First-principles data

Crystal	Symmetry	System	Functional	Remark	Result
short-circuited metal-ferroelectric-metal capacitor with (001)-oriented Pca21 HfO2 and CoAl(110) electrodes	-	sharp-interface monodomain model, 8 cation planes, CoAl (CsCl prototype) strained to the film's in-plane cell, cubic fluorite reference for P	PBEsol on r2SCAN+rVV10 geometries	the same calculation in r2SCAN+rVV10 missed its lab check; the electrode is strained by up to 7.3%; includes any change in the interface's bonding	change in the electron barrier on polarization switching (pointing away from the electrode minus toward it) -0.82 eV
monoclinic HfO2	P21/c	Ba substitutional on Hf	DD-RSH-CAM	-	lowest stable charge -2 e
(Mg, Hf)-codoped w-AlN with Mg on 8.33% and Hf on 8.33% of cation sites	-	(0001) film, -1% biaxial strain, one Al40Mg4Hf4N48 SQS, single-domain	PBEsol	not checked against measurements	piezoelectric constant e33 1.76 C/m²; piezoelectric constant e31 -0.74 C/m²; piezoelectric constant e15 -0.40 C/m²; piezoelectric constant e31,f of a clamped film -1.41 C/m²
the aqueous equilibrium [Ge(OH)4] + C4H6O6 ⇌ [Ge(C4H4O6)(OH)2(H2O)] + H2O	-	ligand, in any protonation state: L-tartrate	DLPNO-CCSD(T)/CBS//B3LYP-D4 plus ωB97M-V/SMD solvation with no outer waters	not checked against measurements, and ωB97M-V/SMD's mean absolute error on binding constants is 8.1 log units	log10 of the equilibrium constant at 25 °C -1.1
non-crystalline In–Ga–Zn oxide with [In]:[Ga]:[Zn] = 5:1:3	-	O atom (neighbours In at 2.07 Å (which has 5 O), In at 2.12 Å (6 O), In at 2.23 Å (5 O), In at 2.28 Å (5 O); 2.43 Å from the defect) at an O vacancy (charge +2; the missing O was bonded to 3 In; nearest metals In at 2.1 Å, In at 2.4 Å, In at 2.5 Å, Ga at 3.1 Å and Zn at 3.5 Å)	HSE06 on r2SCAN geometries	such values missed their lab check; a learned potential made the glass; the sign means little, as η is near 1	quadrupole coupling C_Q of ¹⁷O -1.64 MHz; field-gradient asymmetry η 0.98
3.12 cat.% Gd + 3.12 cat.% Sc co-doped tetragonal ZrO2 (P42/nmc) with compensating O vacancies on 1.56% of O sites	-	σ = 0, single SQS configuration, Zr30GdScO63	r2SCAN+rVV10	-	effective coordination number of O 3.4; mean bond length of O 2.160 Å
α-cristobalite SiO2(101) with 4.9 single silanols per nm²	-	C atom (in C5MoO5; bonded to O and Mo; C-O 1.15 Å, C-Mo 1.96 Å) of the adsorbed product of the step Mo(CO)6 → Mo(CO)5* + CO, coverage 0.61 per nm²	r2SCAN on r2SCAN+rVV10 geometries	the product may have lower forms	Bader charge of C (ground state) 0.84 e; Bader charge of C (with the core hole, counting its charge) 0.26 e; adsorbate's gain of Bader electrons with the core hole (which overstates the charge transfer) 0.08
hydroxylated α-Al2O3(0001) surface with 15.3 bridging OH groups per nm²	-	C atom (in C2H6Si; bonded to 3 H and Si; one of 2 alike) of the adsorbed product of the step O-H* + O-SiMe2(NMe2)* → (O)2SiMe2* + HNMe2 (earlier: SiMe2(NMe2)2 binds at O-H and loses NMe2 as HNMe2), surface concentration Γ = 0.73 nm⁻²	r2SCAN+rVV10	the product may have lower forms	bond length C-H 1.09 Å; bond length C-Si 1.88 Å; height above the adsorbate-free surface's top heavy atom 2.5 Å
germanium-doped tetragonal Hf0.5Zr0.5O2 (P42/nmc) with 3.12% of cation sites taken by Ge and 3.12% of O sites empty without charge compensation	-	σ = 0, single SQS configuration, Zr16Hf15GeO62	LDA	the same calculation in r2SCAN+rVV10 missed its lab check; linear only in small fields; functionals disagree widely	mean static permittivity (at fixed strain) 43.7; lowest principal static permittivity (at fixed strain) 21.3; middle principal static permittivity (at fixed strain) 51.4; highest principal static permittivity (at fixed strain) 58.6
the gas-phase dissociative ionization e⁻ + MgCp(SH) → Mg(SH) + Cp⁺ + 2 e⁻	-	-	ωB97M-V//ωB97X-D3(BJ)	not checked against measurements	thermochemical threshold energy at 0 K 11.94 eV
Y_Mo–V_S complex in free-standing monolayer 2H-MoS2	-	-	r2SCAN+rVV10	not checked against measurements	binding energy (positive if they attract) (between neutral defects) 0.74 eV
cubic C	Fd-3m	coherent twin interface on the (111) plane, 2% in-plane biaxial compression	r2SCAN	not checked against measurements	fault energy 60.3 mJ/m²
adsorbed AlI2 on Mo(111)	-	-	optB88-vdW//rev-vdW-DF2	the same calculation in rev-vdW-DF2 missed its lab check	formation energy (against Al(s), HI(g) and H2(g)) -5.43 eV
Ru monomer on Cu(100) with a quarter of the first-layer atoms replaced by Ti	-	-	transition-state theory on r2SCAN+rVV10 with PBEsol's prefactor	not checked against measurements; the adatom is metastable, as it's lower once it enters or rearranges the surface; the program warned about an electronic state; the added element's arrangement is assumed	rate per path of hopping in the easiest direction (25 °C) 3.2e-08 s⁻¹; rate per path of hopping in the easiest direction (100 °C) 0.00041 s⁻¹; rate per path of hopping in the easiest direction (250 °C) 20 s⁻¹; rate per path of hopping in the easiest direction (400 °C) 7900 s⁻¹
bare C54-TiSi2(001) slab	-	reaction MoO2Br2 → MoOBr2* + O*, A = 1.57 nm² per cell	r2SCAN+rVV10	this method missed its lab check on barriers; a higher saddle may lie on the way; includes a rearrangement of the surface; other bonds change too; the slab has a lower form	activation barrier (from the adsorbed state) 0.25 eV
clean α-MoO3(010) surface	-	ligand transfer O* + COCl2 → O-COCl* + Cl*, which hands Cl to a top Mo atom (originally bonded to 6 O), surface area of 1.29 nm² per cell	HSE06-D3(BJ)//r2SCAN+rVV10	not checked against measurements; the slab may be too thin	activation barrier (from the adsorbed state) 2.00 eV; transition-state energy (relative to the separated reactants) 1.69 eV; reverse barrier 1.17 eV; overall barrier (largest rise from any state to a later one) 2.00 eV
gas-phase ion-pair formation e⁻ + GeMe(SiH3) → Ge(SiH3)⁺ + CH3⁻ + e⁻	-	-	CCSD(T)//ωB97X-D3(BJ)	not checked against measurements	thermochemical threshold energy at 0 K 10.12 eV
bimolecular gas-phase abstraction step H + HfI4 → HfI3 + HI	-	-	ωB97X-D3(BJ)	-	reaction entropy at 298 K and 1 bar 61.8 J/(mol K); zero-point contribution to the reaction enthalpy 12.0 kJ/mol
hexagonal Ru	P63/mmc	freestanding 0.64-nm-thick (0001)-oriented thin film, 3 atomic planes, ordered array of 7.9 O adatoms per nm² on the upper surface, at 300 K, current flow in the [11-20] direction	r2SCAN	not checked against measurements	ballistic conductance per width 9.99 G₀/nm; ballistic conductance per cross-sectional area 1.21 ×10¹⁵ S/m²; ratio to the bulk's ballistic conductance per area 0.830; ratio to the bulk's conductivity (at the same constant relaxation time) 0.498; ratio to the clean film's ballistic conductance (along the same crystal direction) 0.741
Cu2O(100) with 5.6 bridging OH per nm² (a model of copper's native oxide)	-	reaction O-H* + AlMe2(OiPr) → O-AlMe2* + iPrOH (AlMe2(OiPr) = isopropoxodimethylaluminium), 1.43 nm² cell, gas at 10 Pa	transition-state theory on r2SCAN+rVV10	this method missed its lab check on sticking probabilities; includes a rearrangement of the surface	log10 of the net rate per site in s⁻¹, ignoring competing reactions (150 °C) 4.4; log10 of the net rate per site in s⁻¹, ignoring competing reactions (250 °C) 4.3; log10 of the net rate per site in s⁻¹, ignoring competing reactions (350 °C) 4.3; log10 of the net rate per site in s⁻¹, ignoring competing reactions (450 °C) 4.3
isolated neutral Be–La atom pair	-	head-on impact, CM-frame energies, lowest electronic state obtained	scalar-relativistic r2SCAN	not checked against measurements; r2SCAN's free La atom has a configuration that isn't the lowest in CCSD(T)	distance of closest approach (at 1 eV) 1.905 Å; distance of closest approach (at 3 eV) 1.703 Å; distance of closest approach (at 10 eV) 1.400 Å; distance of closest approach (at 30 eV) 1.138 Å; distance of closest approach (at 100 eV) 0.836 Å
HF-induced splitting of Si(OSiH3)(OH)2-OSiH3 (SiO2 model cluster) at its Si–O bond under aqueous conditions	-	1 further explicit water, etchant at 1 mol/L, associative path	B3LYP-D4/C-PCM	this method missed its lab check	Gibbs energy rise at 25 °C (between the two points that set ωB97M-V's barrier) 93.5 kJ/mol
H2O impurity (one molecule, intact or as two OH) in amorphous InGaZnO4 from a 3 K/ps quench	-	at a site beside a void where it rests at charge 0 as two hydroxyls, with O bonded to Zn at 1.94 Å, Zn at 2.10 Å, In at 2.24 Å, and O bonded to Zn at 2.13 Å, In at 2.23 Å, In at 2.26 Å, Fermi level at the conduction band minimum, against water vapour	r2SCAN	a learned potential made the glass; not checked against measurements, and a related check on crystals missed; without dispersion; one site in one model	formation energy (charge 0) -1.04 eV
gaseous Mo(MeCp)(CO)2	-	name: dicarbonyl(methylcyclopentadienyl)molybdenum	PBE0-D3(BJ)//ωB97X-D3(BJ)	-	electronic energy of the quartet relative to the doublet 0.17 eV
dissociative electron capture by gaseous Se(NH2)2 to form the Se(NH2)⁻ anion and neutral NH2	-	-	CCSD(T)//ωB97X-D3(BJ)	not checked against measurements	thermochemical threshold energy at 0 K 0.92 eV
gas-phase electron-impact dissociative ionization e + SbCl2(NCO) → SbCl(NCO)⁺ + Cl + 2e	-	-	ωB97M-V//ωB97X-D3(BJ)	not checked against measurements	thermochemical threshold energy at 0 K 11.53 eV
HfO2:Sn (Pca2₁, Sn on 25% of cation sites)	-	0 GPa, one Hf24Sn8O64 quasirandom supercell, spatially uniform +P to −P switching, tetragonal pathway	r2SCAN+rVV10	the tetragonal structure is distorted	mean travel of the anions relative to the cations 0.492 Å; effective charge of an anion over its travel -1.89 e
the gas-phase reaction Al(CH3CH2CH2CH2)(CH3)2 → Al(CH3CH2CH2CH2)(CH3) + CH3	-	-	PBE0-D3(BJ)	not checked against measurements	reaction enthalpy at 298 K 332.6 kJ/mol; reaction entropy at 298 K and 1 bar 154 J/(mol K)
β-Ga2O3	C2/m	Cu substitutional on Ga, charge 0, spin 1, on the Ga site with 6 O at a mean 2.00 Å, about Cs symmetry, nucleus: Cu with 6 O at 1.94 to 2.05 Å, part of the defect and with the most spin	HSE06	transition-metal guests' couplings missed their lab check; much of the isotropic part may be the PAW potential's error; the orbital term is left out, and may be large	isotropic ⁶³Cu hyperfine coupling a -294 MHz
the aqueous cleavage of the Si-N bond of SiF3-NHSiH3 (a cluster model of silicon nitride) by water	-	3 further explicit waters, in pure water, associative path	LC-ωPBE-D3(BJ)/SMD//B3LYP-D4	this method missed its lab check	Gibbs energy of the product complex relative to the separated reactants (25 °C) -50.3 kJ/mol
the reaction chain-C6* → CCCCC* + C* on Al-terminated θ-CuAl2(001)	-	chain-C6: a chain of bare carbon atoms	harmonic transition-state theory on optB88-vdW//rev-vdW-DF2	the same calculation in rev-vdW-DF2 missed its lab check on barriers; the surface itself rearranges	log10 of the forward rate constant in s⁻¹ (200 °C) -1.3; log10 of the forward rate constant in s⁻¹ (300 °C) 1.2; log10 of the forward rate constant in s⁻¹ (400 °C) 2.9; log10 of the backward rate constant in s⁻¹ (300 °C, per site at unit coverages) 0.5
a 5-layer stack of BN in Ab Bc Cb Ac Ca stacking	-	sites lettered from the bottom, anions in capitals	rev-vdW-DF2 with spin-orbit coupling	not checked against measurements	theoretical band gap 4.1 eV